{"compound": "rutile SnO2", "space_group": "P42/mnm", "system": "vacancy of O next to a vacancy of O", "method": "HSE06 hybrid DFT", "remark": "v_O–v_O(+4) may not be converged", "metastable trap level Et − Ev (4+/3+) [eV]": 1.67, "metastable trap depth Ec − Et (4+/3+) [eV]": 1.17}
{"compound": "α-quartz SiO2", "space_group": "P3221", "system": "Hf on Si's site next to S on O's site", "method": "r2SCAN meta-GGA", "remark": "some electrons of Hf_Si–S_O(-2) may be the host's own; the host may rearrange around Hf_Si–S_O(-2)", "metastable trap level Et − Ev (−/2−) [eV]": 6.13}
{"compound": "sphalerite-type cadmium telluride", "system": "arsenic–silver complex (As_Te–Ag_Cd)", "method": "HSE06 hybrid DFT", "remark": "a lower state of Ag_Cd–As_Te(+1) may be missing", "metastable trap level Et − Ev (2+/+) [eV]": 0.30, "metastable trap depth Ec − Et (2+/+) [eV]": 1.22}
{"compound": "hexagonal lanthanum oxide", "space_group": "P-3m1", "system": "substitutional carbon impurity at the lanthanum site (C_La)", "method": "PBE0", "remark": "C_La can rearrange into a lower defect", "metastable trap level Et − Ev (−/2−) [eV]": 4.85}